Computed values

low quartz (silicon(IV) oxide), substitutional Tc on the Si site, charge +2, spin 1/2, about C2 symmetry, nucleus: O with 2 Si at 1.58 to 1.62 Å, 3.91 Å from the atom with the most spin, mean of 2 alike; DD-PBE0 on HSE06 geometries; ¹⁷O hyperfine coupling (A_xx + A_yy + A_zz)/3: -0.45 MHz; electron–nuclear dipolar coupling constant T for ¹⁷O (A∥ = A_iso + 2T): -0.46 MHz; nuclear quadrupole coupling constant of ¹⁷O: -5.62 MHz; net spin within the atom's Voronoi cell: 0.001 electrons
monoclinic HfO2 (P21/c), Fe on Hf's site, charge 0, spin 2, about C1 symmetry, nucleus: O with 3 Hf at 2.09 to 2.19 Å and 1 Fe at 2.26 Å, 2.26 Å from the atom with the most spin; HSE06 (remark: the ground state is unsure); ¹⁷O hyperfine coupling (A_xx + A_yy + A_zz)/3: -10.7 MHz; electron–nuclear dipolar coupling constant T for ¹⁷O (A∥ = A_iso + 2T): -3.04 MHz; nuclear quadrupole coupling constant of ¹⁷O: -1.26 MHz; EFG asymmetry parameter η: 0.26; net spin within the atom's Voronoi cell: 0.061 electrons; PAW-sphere s spin population of the atom: 0.005 electrons